Calculated properties

Compound, Space group, Theory, Formation energy [eV/atom], lab value
monoclinic TeS₂ (tellurium disulfide), C2, r²SCAN+rVV10, 0.04, -
rhombohedral ordered Sc₀.₅Al₀.₅N, R3̄m, HSE06, -1.62, -
orthorhombic Cs₂BaF₄, Cmce, r²SCAN+rVV10, -3.40, -
tetragonal Ba₂MnSbO₆, I4/mmm, PBE, -2.12, -
monoclinic Fe₂O(PO₄), C2/c, PBE+U, -2.09, -
tetragonal V₂OTe₂, I4/mmm, r²SCAN, -1.25, -
monoclinic TiO₂ (titanium(IV) oxide), C2/m, r²SCAN, -3.30, TiO2 (phase not stated): formation enthalpy = -944.7 kJ/mol (298 K)
orthorhombic Li₄PbO₄ (lithium orthoplumbate), Cmcm, r²SCAN, -1.74, -
NaMgSb, P63mc, r²SCAN, -0.60, -
rhombohedral TiMo₂N₂, R3̄m, r²SCAN, -0.89, -
LiPd3, Pm-3m, PBEsol, -0.24, -
triclinic Rb₄Fe₂S₅, P1̄, PBE, -0.92, -
orthorhombic Ta₂Nb₂O₅F₁₀, Imm2, r²SCAN+rVV10, -3.21, -
monoclinic WCl₆ (tungsten(VI) chloride), Cm, r²SCAN+D4, -0.98, WCl6 (R-3): formation enthalpy = -593.7 kJ/mol (298.15 K)
monoclinic YbNi₂H₇, C2/m, r²SCAN, -0.22, -
trigonal NaLiPb₂F₆, P3, r²SCAN+rVV10, -2.71, -
cubic Cs₂PbCdF₆, Fm3̄m, PBE, -2.48, -
orthorhombic SmTlPb₂, Cmcm, r²SCAN, -0.37, -
trigonal Zr₃Te₄Cl₄, P3m1, r²SCAN+D4, -1.40, -
hexagonal Be₂AlB₂, P6₃/mmc, r²SCAN, 0.02, -
elpasolite Cs₂LiCeBr₆, -, r²SCAN+U, -2.11, -
rhombohedral KScO₂, R3̄m, PBE, -2.75, -
tetragonal ordered K₀.₅Na₁.₅O, I4̄2d, HSE06, -1.09, -
tetragonal La₃Ce₄O₁₀Te₂, I4mm, PBE, -3.18, -